Calculated properties

r2SCAN+SOC predicts that Cd_Zn in N2 Sc3 Zn1 (space group P6_3/mmc) (1/8 substitution) has a N(E) within ~0.4 eV of EF of 0.462 states/eV per atom.
DFT (r2SCAN) predicts that Va_Ti^× (6-fold site) in C2 Pt1 Ti3 (space group P6_3/mmc) (48-atom supercell) has a N(E) within ~0.4 eV of EF of 0.522 states/eV per atom.
rMS-RPBEl gives Y_i^× in Au4 Pd3 Y1 (space group C2/m) (32-atom supercell) (remark: doubtful: a label or description may not fit the structure that was computed) a N(E) within ~0.4 eV of EF of 0.406 states/eV per atom.
rev-vdW-DF2 predicts that Bi_Se (site 2 of 5) in Pt5 S1 Se5 Te4 (space group P3m1) (1/15 substitution) has a N(E) within ~0.4 eV of EF of 0.327 states/eV per atom.
OFR2 predicts that Mg1 Pt6 Y1 (space group P4/mmm) has a N(E) within ~0.4 eV of EF of 0.740 states/eV per atom.
DFT (r2SCAN) predicts that Pd substituting for Ni (site 1 of 3) in TaNi7 (space group P-6m2) (1 in 21) has a N(E) within ~0.4 eV of EF of 1.370 states/eV per atom.
HISS gives MgCd7Ga (space group Fmm2) a N(E) within ~0.4 eV of EF of 0.297 states/eV per atom and a mixing energy relative to MgCd8 and MgGa8 in the I4/mmm structure of 13.25 meV atom⁻¹.
r2SCAN+SOC predicts that B_N (site 1 of 2) in Mo3 N6 Nb1 Ti2 (space group R3) (1/24 substitution) has a N(E) within ~0.4 eV of EF of 0.329 states/eV per atom.
DFT (PBEsol) predicts that P_Ni^× (next to 2 Ge and 2 P) in Ge1 La2 Ni4 P3 (space group P4mm) (30-atom supercell) has a N(E) within ~0.4 eV of EF of 0.436 states/eV per atom.
hybrid DFT (HSE06) predicts that a vanadium substitutional on Ru in Al3 Ru2 (space group I4/mmm) (1/10 substitution) has a N(E) within ~0.4 eV of EF of 0.188 states/eV per atom, a spin polarisation in the vicinity of the Fermi level of -6.38 %, a net spin magnetic moment per cell of 1.423 Bohr magnetons and a largest local magnetic moment (spin contribution) of 1.501 Bohr magnetons.
DFT (r2SCAN) gives Lu3 S4 Sc3 Se4 (space group P-1) a N(E) within ~0.4 eV of EF of 0.283 states/eV per atom and a mixing energy relative to Sc3Se2S2 and Lu3Se2S2 in the C2/m structure of 4.489 meV atom⁻¹.
hybrid DFT (HSE06) predicts that As substituting for Ge in YFe2Ge2 (space group I4/mmm) (25% As) (remark: doubtful: the cells may be in different spin or electronic states, so their differences needn't come from the stated change) has a N(E) within ~0.4 eV of EF of 0.266 states/eV per atom, a spin polarisation in the vicinity of the Fermi level of -16.82 %, a net spin magnetic moment per cell of 10.49 Bohr magnetons and a largest local magnetic moment (spin contribution) of 2.744 Bohr magnetons.
DFT (PBEsol) predicts that Cr1 Mo3 Nb2 (space group R-3m) has a N(E) within ~0.4 eV of EF of 1.107 states/eV per atom, a maximum phonon frequency at Γ (simulation cell) of 375.4 cm^-1 and a mixing energy relative to NbCr2 and NbMo2 in the Fd-3m structure of 17.40 meV atom⁻¹.
DFT (PBEsol) predicts that Al1 Fe5 V2 (space group C222) (remark: doubtful) has a N(E) within ~0.4 eV of EF of 0.955 states/eV per atom, a spin polarisation in the vicinity of the Fermi level of -40.70 % and a largest local magnetic moment (spin contribution) of 2.100 Bohr magnetons.
vdW-DF-cx predicts that Au1 C2 Si1 Ta4 (space group P-6m2) has a N(E) within ~0.4 eV of EF of 0.425 states/eV per atom.
hybrid DFT (HSE06) predicts that Cl_S in Ba1 Cu3 S3 (space group R-3) (1/12 substitution) (remark: doubtful: the average over energy may be far from the value at the Fermi level itself, and can even change the other way) has a N(E) within ~0.4 eV of EF of 0.391 states/eV per atom.